Calculated properties

Sr<sub>3</sub>O<sub>2</sub>(OH)<sub>2</sub> [R-3m, no. 166], (0001) facet
functional: r2SCAN+rVV10
EA (semi-local DFT): 0.21 eV
ionization energy (IE) calculated with a semilocal XC functional: 4.41 eV

LaYO<sub>2</sub>(CN<sub>2</sub>) [P2<sub>1</sub>/c, no. 14], (311) facet
functional: r2SCAN+rVV10
EA (semi-local DFT): 1.68 eV
ionization energy (IE) calculated with a semilocal XC functional: 5.29 eV

Sr-åkermanite (Sr2MgSi2O7) [P-421m], (001) surface
functional: r2SCAN+rVV10
EA (semi-local DFT): -1.73 eV
ionization energy (IE) calculated with a semilocal XC functional: 3.48 eV

GeSi<sub>11</sub>C<sub>12</sub> [P3m1, no. 156], (11-20) facet
functional: r2SCAN+rVV10
EA (semi-local DFT): 3.45 eV
ionization energy (IE) calculated with a semilocal XC functional: 5.96 eV

HgP<sub>2</sub> [P6<sub>3</sub>/mmc, no. 194], (0001) facet
functional: r2SCAN+rVV10
remark: from the mean of two faces 0.3 eV apart
EA (semi-local DFT): 4.55 eV
ionization energy (IE) calculated with a semilocal XC functional: 4.95 eV

magnesium metagermanate ilmenite, (0001) facet
functional: r2SCAN+rVV10
EA (semi-local DFT): 1.07 eV
ionization energy (IE) calculated with a semilocal XC functional: 5.92 eV

Rb<sub>2</sub>Na<sub>4</sub>Ba<sub>6</sub>Sr<sub>3</sub>Te<sub>12</sub> [R3, no. 146], (11-20) facet
functional: r2SCAN+rVV10
EA (semi-local DFT): 1.70 eV
ionization energy (IE) calculated with a semilocal XC functional: 4.42 eV

CsLiO [Pnma, no. 62], (001) facet
functional: r2SCAN+rVV10
EA (semi-local DFT): -0.62 eV
ionization energy (IE) calculated with a semilocal XC functional: 2.06 eV